RbNbO3 (No. 99) by G0W0 with the Bethe-Salpeter equation (from r2SCAN) (remark: estimated for the indirect exciton, with the direct one at 3.85 eV) -> calculated Eg^opt (G0W0+BSE) 2.83 eV
alpha-CF4 (No. 15) by G0W0 with the Bethe-Salpeter equation (from r2SCAN) -> calculated Eg^opt (G0W0+BSE) 12.29 eV, lowest direct excitonic transition energy from G₀W₀ and the Bethe–Salpeter equation 12.36 eV, calculated binding energy of the exciton associated with the optical gap 3.15 eV
ZrP2S6 (No. 84) by G0W0 with the Bethe-Salpeter equation (from r2SCAN) (remark: estimated for the indirect exciton, with the direct one at 2.86 eV) -> calculated Eg^opt (G0W0+BSE) 2.51 eV
Cs6CdBr6Cl2 (No. 225) by G0W0 with the Bethe-Salpeter equation (from r2SCAN) -> calculated Eg^opt (G0W0+BSE) 5.06 eV, lowest direct excitonic transition energy from G₀W₀ and the Bethe–Salpeter equation 5.10 eV, calculated binding energy of the exciton associated with the optical gap 1.15 eV